Q: What does r2SCAN with semicore states give for the 105 O atoms in amorphous multicomponent oxide with In, Ga and Zn cations in a mole ratio of 10:1:1 (melt-quench model no. 3, without defects) (remark: such values missed their lab check; a learned potential made the glass)?
A: The average magnitude of the ¹⁷O quadrupole coupling constant C_Q over all O atoms is 2.94 MHz, the average magnitude of C_Q(¹⁷O) for the 29 O atoms bonded to 3 metals is 4.41 MHz and the average magnitude of C_Q(¹⁷O) for the 76 O atoms bonded to 4 metals is 2.37 MHz.

Q: What does HSE06 on r2SCAN geometries give for the 96 O atoms in a-InGaZnO₄ (low density, 5.53 g/cc) (melt-quench model no. 2, without defects) (remark: such values missed their lab check; a learned potential made the glass)?
A: The average magnitude of the ¹⁷O quadrupole coupling constant C_Q over all O atoms is 3.88 MHz, the average magnitude of C_Q(¹⁷O) for the 49 O atoms bonded to 3 metals is 4.82 MHz and the average magnitude of C_Q(¹⁷O) for the 47 O atoms bonded to 4 metals is 2.90 MHz.

Task: estimate the LAK on r2SCAN geometries result for the 96 O atoms in amorphous multicomponent oxide with In, Ga and Zn cations in a mole ratio of 5:1:3 (melt-quench model no. 1, without defects) (remark: such values missed their lab check; a learned potential made the glass).
Answer: average magnitude of the ¹⁷O quadrupole coupling constant C_Q over all O atoms 2.62 MHz, average magnitude of C_Q(¹⁷O) for the 23 O atoms bonded to 3 metals 3.85 MHz and average magnitude of C_Q(¹⁷O) for the 73 O atoms bonded to 4 metals 2.23 MHz

Task: estimate the HSE06 on r2SCAN geometries result for the 96 O atoms in amorphous multicomponent oxide with In, Ga and Zn cations in a mole ratio of 3:1:2 (melt-quench model no. 7, without defects) (remark: such values missed their lab check; a learned potential made the glass).
Answer: average magnitude of the ¹⁷O quadrupole coupling constant C_Q over all O atoms 3.21 MHz, average magnitude of C_Q(¹⁷O) for the 29 O atoms bonded to 3 metals 4.45 MHz and average magnitude of C_Q(¹⁷O) for the 67 O atoms bonded to 4 metals 2.67 MHz